First-principles data

PET-MAD-S 1.6 (machine-learned potential) gives FrCsAt2 (P4/mmm) a mixing enthalpy with respect to Pm-3m FrAt and Pm-3m CsAt of -12.29 meV atom⁻¹.